Simulation summary

Calculations on an iron-on-aluminum substitution (FeAl) in α-AlF3 with DD-RSH-CAM (remark: a further charge may be stable; this method missed its lab check) yield a lowest stable charge state of -1 e.